Calculated properties

LC-ωPBE-D3(BJ)/SMD//B3LYP-D4 predicts that the aqueous cleavage of the Si-C bond of Si(OH)F2-CH2SiH3 (a cluster model of SiC or SiCO) by F⁻ with NH4⁺ (associative reaction path, 1 M etchant as a preformed complex, 3 added explicit waters) (remark: this method missed its lab check; the change with temperature is unreliable; B3LYP-D4 and ωB97M-V disagree, so the saddle may be misplaced) has a log10 of the Eyring rate per bond in s⁻¹ (80 °C, 1 mol/L of preassociated etchant) of -9.9.
LC-ωPBE-D3(BJ)/SMD//B3LYP-D4 gives Al-As bond breaking by HCl(aq) in AlAs modeled as an AlCl2(H2O)-AsH2 cluster (pathway with the new ligand coordinating to the metal first, 3 additional explicit waters, preformed etchant complex at 1 mol/L) (remark: this method missed its lab check; the change with temperature is unreliable; the metal has fewer neighbors than in many solids, so may react far more easily than its film; the metal may hold too few waters; ωB97M-V's barriers on metals are below measured ones) a log10 of the Eyring rate per bond in s⁻¹ (80 °C, 1 mol/L of preassociated etchant) of 5.8.
LC-ωPBE-D3(BJ)/SMD//B3LYP-D4 predicts that Ga–N bond breaking in Ga(OH)2(H2O)-NHGa(OH)2(H2O) (GaN model cluster) by H2O2(aq) with its O–O bond retained (3 added explicit waters, c(etchant) = 1 mol/L, via initial addition of the new group to the metal) (remark: this method missed its lab check; the metal has fewer neighbors than in many solids, so may react far more easily than its film; the metal may hold too few waters; ωB97M-V's barriers on metals are below measured ones; forms with a further bridge, which can be much lower, were left out) has a log10 of the Eyring rate per bond in s⁻¹ (25 °C, 1 mol/L of etchant) of -1.5.
PBE0-D3(BJ)/SMD//B3LYP-D4 predicts that hydrolytic Hf–N bond scission by H2O in aqueous solution (oxidised hafnium nitride surface modelled as a HfF3-NHHf(OH)3 cluster) (pure-water hydrolysis, 3 explicit water molecules added) (remark: this method missed its lab check; the change with temperature is unreliable; the metal has fewer neighbors than in many solids, so may react far more easily than its film; the metal may hold too few waters; ωB97M-V's barriers on metals are below measured ones; forms with a further bridge, which can be much lower, were left out) has a log10 of the Eyring rate per bond in s⁻¹ (80 °C, in pure water) of 4.7 and a log10 of the Eyring rate per bond in s⁻¹ (160 °C, in pure water) of 6.5.
ωB97M-V/C-PCM//B3LYP-D4 predicts that the nucleophilic cleavage by F⁻ of the Si–N bond in the Si(NH2)2(OH)-NHSiH3 cluster model of Si3N4 in aqueous media (2 extra explicit H2O, [etchant] = 1 M, associative pathway) (remark: this method missed its lab check; the change with temperature is unreliable; ωB97M-V's Si-N barriers are far below those from measured etch rates) has a log10 of the Eyring rate per bond in s⁻¹ (80 °C, 1 mol/L of etchant) of 0.9.
PBE0-D3(BJ)/SMD//B3LYP-D4 predicts that Zn-Te bond breaking by H3PO4(aq) in ZnTe modeled as a Zn(OH)(H2O)2-TeH cluster (3 added explicit waters, c(etchant) = 1 mol/L, via initial addition of the new group to the metal) (remark: this method missed its lab check; the change with temperature is unreliable; the metal has fewer neighbors than in many solids, so may react far more easily than its film; the metal may hold too few waters; ωB97M-V's barriers on metals are below measured ones) has a log10 of the Eyring rate per bond in s⁻¹ (80 °C, 1 mol/L of etchant) of 5.9 and a log10 of the Eyring rate per bond in s⁻¹ (160 °C, 1 mol/L of etchant) of 7.1.
r²SCAN-D4/SMD//B3LYP-D4 gives the aqueous oxidation of the Ge-Si bond of Ge(OH)3-SiH3 (a cluster model of SiGe) by HO2⁻ (3 further explicit waters, etchant at 1 mol/L, multistep oxidation) (remark: this method missed its lab check; the change with temperature is unreliable; another saddle is lower in this method; ωB97M-V's barriers for Ge and SiGe are far above those from measured etch rates) a log10 of the Eyring rate per bond in s⁻¹ (80 °C, 1 mol/L of etchant) of 5.8.
ωB97M-V/C-PCM//B3LYP-D4 predicts that the aqueous oxidation of the Si-B bond of SiH2(OH)-BH3⁻ (a cluster model of boron-doped silicon) by H2O2 with F⁻ (+3 explicit H2O, [preassociated etchant] = 1 M, one-step oxidation) (remark: this method missed its lab check; the change with temperature is unreliable; continuum solvation is poor at so high a charge) has a log10 of the Eyring rate per bond in s⁻¹ (80 °C, 1 mol/L of preassociated etchant) of -8.8.
LC-ωPBE-D3(BJ)/SMD//B3LYP-D4 predicts that Sc silicate Sc-O scission by HF2⁻ (Sc(OH)2(H2O)-OSi(OH)3 cluster, aqueous phase) (3 added explicit waters, c(etchant) = 1 mol/L, via initial addition of the new group to the metal) (remark: this method missed its lab check; the change with temperature is unreliable; the metal has fewer neighbors than in many solids, so may react far more easily than its film; the metal may hold too few waters; ωB97M-V's barriers on metals are below measured ones; forms with a further bridge, which can be much lower, were left out) has a log10 of the Eyring rate per bond in s⁻¹ (80 °C, 1 mol/L of etchant) of 6.1.
LC-ωPBE-D3(BJ)/SMD//B3LYP-D4 predicts that wet-chemical oxidation of the Si-Si bond in the silicon model cluster SiF3-SiF3 by aqueous H2O2 (with 3 extra water molecules treated explicitly, 1 mol L⁻¹ etchant, oxidation via a multistep mechanism) (remark: this method missed its lab check; the change with temperature is unreliable) has a log10 of the Eyring rate per bond in s⁻¹ (80 °C, 1 mol/L of etchant) of 4.9.
PBE0-D3(BJ)/SMD//B3LYP-D4 predicts that the aqueous cleavage of the Si-As bond of SiH2(OH)-AsH2 (a cluster model of arsenic-doped silicon) by water (helped by NH3) (3 extra explicit H2O, [etchant] = 1 M, associative pathway) (remark: this method missed its lab check; the change with temperature is unreliable) has a log10 of the Eyring rate per bond in s⁻¹ (80 °C, 1 mol/L of etchant) of 4.2.
r²SCAN-D4/SMD//B3LYP-D4 predicts that the aqueous cleavage of the Si-O bond of Si(OH)3-OSn(OH)3 (a cluster model of a silicate of Sn) by OH⁻ (3 further explicit waters, etchant at 1 mol/L, associative path) (remark: this method missed its lab check; the change with temperature is unreliable; the metal has fewer neighbors than in many solids, so may react far more easily than its film; the metal may hold too few waters; forms with a further bridge, which can be much lower, were left out) has a log10 of the Eyring rate per bond in s⁻¹ (80 °C, 1 mol/L of etchant) of 2.2.
r²SCAN-D4/SMD//B3LYP-D4 gives the aqueous cleavage of the Ge-N bond of GeF3-NH2 (a cluster model of the oxidised surface of a nitride of Ge) by acid hydrolysis with H3O⁺ (3 further explicit waters, etchant at 1 mol/L, associative path) (remark: this method missed its lab check; the change with temperature is unreliable) a log10 of the Eyring rate per bond in s⁻¹ (80 °C, 1 mol/L of etchant) of -2.0 and a log10 of the Eyring rate per bond in s⁻¹ (160 °C, 1 mol/L of etchant) of 0.8.
PBE0-D3(BJ)/SMD//B3LYP-D4 gives Si-Si bond cleavage in Si(SiH3)F2-SiH3 (a cluster model of silicon) by F⁻ in aqueous solution (no additional explicit waters, 1 M etchant, associative pathway) (remark: this method missed its lab check; the change with temperature is unreliable; rough, as its top isn't a saddle; with so few waters the barrier may be far off) a log10 of the Eyring rate per bond in s⁻¹ (80 °C, 1 mol/L of etchant) of 2.0.
r²SCAN-D4/SMD//B3LYP-D4 gives the wet-etch step in which aqueous NH2O⁻ breaks the Si(OH)2-Si bond on a Si(100)-like edge of the H-capped Si10 cage (3 extra explicit H2O, [etchant] = 1 M, associative pathway) (remark: this method missed its lab check; the change with temperature is unreliable) a log10 of the Eyring rate per bond in s⁻¹ (80 °C, 1 mol/L of etchant) of 6.2.